- Rh1 Si1 (Pnma), interstitial He atom, in a 1 bar helium atmosphere, barring compound formation: r2SCAN meta-GGA (remark: not checked against measurements) log10 of the equilibrium concentration of dissolved He in atoms per host atom at 100 °C -58.9, log10 of the equilibrium concentration of dissolved He in atoms per host atom at 400 °C -35.7, log10 of the equilibrium concentration of dissolved He in atoms per host atom at 800 °C -24.9